Computed values

According to LAK on r2SCAN geometries, an O atom (bonded to 2 In and 2 Zn; 3.17 Å from the defect) at an O vacancy (charge +2; the missing O was bonded to 2 In, 1 Ga and 1 Zn; nearest metals Ga at 2.1 Å, In at 2.2 Å, In at 2.7 Å, Zn at 2.9 Å and Ga at 3.1 Å) in low-density amorphous InGaZnO4 (4.75 g/cm³) (remark: such values missed their lab check; a learned potential made the glass; includes a lasting rearrangement of the glass) has an oxygen-17 quadrupolar coupling C_Q of -1.94 MHz.